Calculated properties

Formula & Space group & Theory & Result & observed \\
\hline
tetragonal AsFeLi & No. 129 & DFT (r2SCAN) & magnetization M 0.00 Bohr magnetons per atom & - \\
cubic Al$_{16}$Hf$_6$Ir$_7$ & No. 225 & DFT (r2SCAN) & density 10.33 g/cm3; formation energy with respect to competing phases 0 meV/atom; cohesive energy per atom 5.92 eV atom⁻¹; N(E$_F$) 0.52 per eV per atom & - \\
rhombohedral AlF$_6$Li$_3$ & No. 146 & DFT (r2SCAN) & density 2.93 g/cm3; formation energy with respect to competing phases -22 meV/atom; cohesive energy per atom 4.83 eV atom⁻¹ & - \\
cubic Li$_2$LuTl & No. 225 & DFT (r2SCAN) & volume 18.9 Å3/atom & - \\
Ru2NbAl & Fm-3m & DFT (r2SCAN) & magnetization M 0.00 Bohr magnetons per atom & - \\
hexagonal C$_5$Mo$_5$Re$_2$ & No. 187 & DFT (r2SCAN) & density 11.35 g/cm3; formation energy with respect to competing phases 72 meV/atom; cohesive energy per atom 6.84 eV atom⁻¹; N(E$_F$) 0.49 per eV per atom & - \\
orthorhombic CsFeO$_2$ & No. 46 & r2SCANh & formation energy from the elements -1.85 eV atom⁻¹ & - \\
hexagonal AsKZn & No. 194 & hybrid DFT (HSE06) & calculated minimum direct band gap 1.24 eV & - \\
rhombohedral As$_3$OSr$_3$Ta & No. 160 & DFT (PBE) & magnetization M 0.00 Bohr magnetons per atom & - \\
orthorhombic Cl$_2$HfN$_2$Ti & No. 25 & DD-r2SCANH with spin-orbit coupling & calculated bandgap 2.35 eV & - \\
monoclinic Fe$_2$O$_4$Ti & No. 12 & r2SCAN+U & maximum local magnetic moment 3.44 μ_B; μ$_{0M}$ 0.00 T; lowest energy among non-FM spin configurations, referenced to FM -52 meV per magnetic atom & Fe2O4Ti (phase not stated): ordered moment 4.2 μB (for Fe, 4.2 K); Fe2O4Ti (spinel, Fd-3m): saturation moment per atom 0.0514 μB \\
TaVO4 & P21/c & r2SCAN+rVV10 & volume 11.0 Å3/atom & - \\
monoclinic Fe$_2$NaO$_4$Rb & No. 5 & DFT (PBE) & density 3.81 g/cm3; cohesive energy per atom 4.50 eV atom⁻¹ & - \\
W2O2Te3Se4Cl8 & Cc & r2SCAN+rVV10 & maximum local magnetic moment 0.29 μ_B; μ$_{0M}$ 0.00 T; lowest energy among non-FM spin configurations, referenced to FM -3 meV per magnetic atom & - \\
monoclinic ORbTl & No. 12 & hybrid DFT (HSE06) & volume 26.2 Å3/atom & - \\
full-Heusler Fe$_2$SnTi & - & DFT (r2SCAN) & density 8.01 g/cm3; formation energy with respect to competing phases 68 meV/atom; cohesive energy per atom 4.43 eV atom⁻¹; N(E$_F$) 0.55 per eV per atom & - \\
Au2TiIn & Fm-3m & DFT (PBEsol) & formation energy from the elements -0.33 eV atom⁻¹ & - \\
orthorhombic BaSb$_5$V$_3$ & No. 65 & DFT (r2SCAN) & volume 26.3 Å3/atom & - \\
orthorhombic Cr$_2$MoO$_8$V & No. 44 & r2SCAN+U fit to orders, Monte Carlo & Curie temperature from energy mapping 158 K & - \\
tetragonal F$_6$KNb & No. 132 & hybrid DFT (HSE06) & calculated minimum direct band gap 7.60 eV & - \\
KAgO2 & Cmcm & AFQMC on cohesion (with the RPA's size correction) & atomisation energy per atom calculated with AFQMC 2.99 eV atom⁻¹; ratio of the correlation contribution to the total cohesive energy 76 % & - \\
orthorhombic Gd$_3$Ni$_2$ & No. 62 & DFT (PBE) & density 8.26 g/cm3; formation energy with respect to competing phases 80 meV/atom; cohesive energy per atom 4.37 eV atom⁻¹; N(E$_F$) 0.94 per eV per atom & - \\
Hf3TiO8 & P2 & r2SCANh & formation energy from the elements -3.68 eV atom⁻¹ & - \\
orthorhombic KNaO & No. 70 & r2SCANh & magnetization M 0.00 Bohr magnetons per atom & - \\